Simulation summary

HSE06 ΔSCF on r2SCAN+rVV10 geometries gives a surface Hf atom (bonded to 6 O, and to S of the adsorbate; 1.1 Å below the adsorbate-free surface's top heavy atom) beside intact adsorbed EtSH on bare, unpassivated (-111) surface of the monoclinic polymorph of HfO2 (0.76 nm⁻² coverage) (remark: its lab check passed, but had no case like this; its calibration, in a metal, may not carry over; at best metastable, as a reacted form is lower; less sure for a transition metal in a compound) a BE(Hf 4f7/2) relative to E_vac of the surface prior to adsorption (single-line experimental calibration) of 21.72 eV.